Calculated properties

We ran DFT (r2SCAN) on SrIn₅ [P6/mmm, no. 191] and found that its unit cell dimension a is 5.206 Å and its c is 7.092 Å. We ran DFT-PBEsol on nickel substituting for gallium (Ni_Ga) in L21 Co₂MnGa (25% Ni) and found that its unit cell dimension a is 5.619 Å, its average nearest-neighbor distance at the 8-coordinate dopant site is 2.402 Å and its ΔV/V (per-atom volumes) is -0.744 %. We ran DFT (r2SCAN) on Ni substituting for Cu (site 1 of 2) in BeCu2SnSe4 [I-4] (1 in 8) and found that its unit cell dimension a is 5.610 Å, its c is 10.94 Å, its average nearest-neighbor distance at the 4-coordinate dopant site is 2.392 Å and its ΔV/V (per-atom volumes) is -0.253 %. When a (10-10) film of VMoSi (about 12 Å thick (on the ordered crystal's own axes)) is calculated with DFT-PBEsol, the unit cell dimension a is 3.191 Å, the unit-cell parameter b is 6.627 Å, the average nearest-neighbor distance ⟨d_NN⟩ is 2.451 Å and the distance between the outermost atomic planes is 9.788 Å. We ran DFT (r2SCAN) on RuCuO₄ [P2₁/c, no. 14] and found that its unit cell dimension a is 5.328 Å, its unit-cell parameter b is 4.388 Å, its c is 5.510 Å, its mass density is 6.291 g/cc, its average nearest-neighbor distance ⟨d_NN⟩ is 1.875 Å and its conventional unit cell angle β is 110.5 °. When copper substituting for manganese (Cu_Mn) in MnFe₇ [P4/mmm, no. 123] (1 in 4) is calculated with DFT-PBEsol, the unit cell dimension a is 3.942 Å, the c is 5.569 Å, the average nearest-neighbor distance at the 8-coordinate dopant site is 2.437 Å and the ΔV/V (per-atom volumes) is 0.227 %. We ran DFT-PBEsol on a (010)-oriented film of Ta₂NbP (about 14 Å thick (on the ordered crystal's own axes)) and found that its unit cell dimension a is 3.402 Å, its unit-cell parameter b is 7.907 Å, its average nearest-neighbor distance ⟨d_NN⟩ is 2.530 Å and its distance between the outermost atomic planes is 12.87 Å. We ran DFT-PBEsol on Au₄Cu₅ [I4/mmm, no. 139] and found that its unit cell dimension a is 8.087 Å and its c is 3.828 Å.